Within HSE06, Ag1 Cu1 F3(1 0 0) surface (space group Pnma) (11.1 Å film) (remark: doubtful) is found to have a net magnetization of 0.20 μB/atom.
Within r2SCAN0, K1 Na1 Pt1 Te2 (space group Cmc2₁) is found to have a calculated largest eigenvalue gap in the neighborhood of the Fermi level of 2.501 eV and a calculated E_gap (HOMO-LUMO) of 2.501 eV.
Within PBEsol+SOC, Nb1 W1(1 1 1) surface (space group Fd3̄m) (7.4 Å film) is found to have an electronic density of states near the Fermi level (within about 0.2 eV) of 1.041 states/eV per atom.
Within PET-OMAD-S+D3(BJ) (machine-learned potential), BeZn2S3 (space group Imm2) is found to have a cell volume per atom of 16.9 Å³/atom.
Within r²SCAN, Cu1 Pt1 (space group Pmc2₁) is found to have a unit cell dimension a of 3.781 Å, a unit-cell edge length b of 8.039 Å and a unit-cell edge length c of 5.340 Å.
The (001) surface of HfTiN2 (space group I41/amd) (4.4 Å film) was studied in r²SCAN, where its work function equals 2.61 eV.
Within r²SCAN, Y3MoC3 (space group Cmcm) is found to have an electronic density of states near the Fermi level (within about 0.4 eV) of 0.410 states/eV per atom.
A Ti(Zr) center in Ga1 Rh1 Ru1 Zr1 (space group F4̄3m) (1 in 8) was studied in MACE-MPA-0 (machine-learned potential), where its ΔE_sub equals -0.12 eV.